| formula | case | method | remark | indium-115 quadrupolar coupling C_Q [MHz] |
|---|---|---|---|---|
| amorphous InGaZnO4 of low density (4.75 g/cm³) | In atom (bonded to 5 O at 2.05 to 2.26 Å), defect-free, quenched sample 1 | LAK on r²SCAN geometries | such values missed their lab check, which had only other elements; a learned potential made the glass | 381 |